First-principles data

We ran dielectric-dependent r2SCAN hybrid on r2SCAN geometries on Si on Ga's site at the Ga core of the 30° Shockley partial in gallium arsenide (GaAs) (space group #216) (Burgers vector 1/6⟨112⟩, line along ⟨110⟩, glide plane (111), core structure: glide set, with its core atoms paired along the line, one defect per 16.0 Å of line) (remark: the same calculation in r2SCAN missed its lab check in Si; includes the potential of a charged line, which depends on the cell) and found that its E_b to the dislocation (q = +1, E_b > 0 attractive) is 0.67 eV. We ran r²SCAN on interstitial Cu at the 90° Shockley partial in Ge (space group Fd-3m) (Burgers vector 1/6⟨112⟩, line along ⟨110⟩, glide plane (111), core structure: glide set, with the double-period reconstruction, one defect per 16.1 Å of line) (remark: this method missed its lab check in Si) and found that its binding energy to the dislocation (positive = attractive) for a mid-gap Fermi level, charge state -1 at the core and +1 in the bulk is 0.49 eV and its E_b to the dislocation (q = +1, E_b > 0 attractive) is 0.46 eV. When interstitial Cu at the 90° Shockley partial in Si (space group Fd-3m) (Burgers vector 1/6⟨112⟩, line along ⟨110⟩, glide plane (111), core structure: glide set, with the single-period reconstruction, one defect per 15.4 Å of line) is calculated with r²SCAN (remark: this method missed its lab check; the clean core has a lower form, which was corrected for), the E_b to the dislocation (q = +1, E_b > 0 attractive) is 0.43 eV, the E_b to the dislocation (q = 0, E_b > 0 attractive) is 0.75 eV and the E_b to the dislocation (q = -1, E_b > 0 attractive) is 0.99 eV. We ran dielectric-dependent r2SCAN hybrid on r2SCAN geometries on Ti on Ga's site at the threading screw (c-type) dislocation in gallium nitride (GaN) (space group #186) (pure screw, b = [0001] along its own line, minimum-energy core found, single defect in a cell 10.4 Å long along the line) (remark: the same calculation in r2SCAN missed its lab check in Si) and found that its E_b to the dislocation (q = +1, E_b > 0 attractive) is 1.00 eV.